First-principles data

trigonal Co2Ga2Ge (11-20) (P-3m1), non-spin-polarized / DFT (r2SCAN) / surface energy σ 1.47 J/m2
monoclinic BiInS3 (P21/m) / r2SCAN+rVV10 / net spin moment 0.00 μ_B/atom
triclinic LaBi7In8O24 (P1) / r2SCANh / net spin moment 0.00 μ_B/atom
CaAuIn (Pnma) / DFT (r2SCAN) / bulk elastic modulus 65 GPa
pyrochlore La2Zr2O7 / the study of doping limits (r2SCAN, against HSE06's band edges) / n-type dopability limit below the conduction-band minimum (CBM) 0.83 eV / p-type pinning energy relative to the VBM 1.29 eV
trigonal Ag2Al13 (P-3m1) / DFT (r2SCAN) / bulk elastic modulus 96 GPa
tetragonal Sr2V5O9 (P4/mmm) / DFT (r2SCAN) / density ρ 5.50 g/cm^3 / energy above the lowest-energy combination of other phases 2 meV/atom / atomisation energy per atom 6.04 eV per atom / DOS at the Fermi level 0.32 per eV per atom
Sr2ZnS3 (Pnma), Ag on Zn's site / the study of a defect (r2SCAN, against HSE06's band edges, with one trapped carrier's self-interaction removed) / defect formation enthalpy at mid-gap E_F under the growth conditions most favourable to the defect -0.34 eV
orthorhombic Ba16Cu32O31Se (013) (Imm2) / DFT (r2SCAN) / surface energy σ 0.66 J/m2
tetragonal PrY3In4(AsO4)8 (I-42m) / B3LYP / cell volume per atom 13.2 Å³ per atom
cubic Rb2LiSbCl6 (Fm-3m) / r2SCAN+rVV10 / density ρ 3.12 g/cm^3 / energy above the lowest-energy combination of other phases 17 meV/atom / atomisation energy per atom 3.18 eV per atom
orthorhombic TaSi (Immm) / DFT (r2SCAN) / cell volume per atom 16.3 Å³ per atom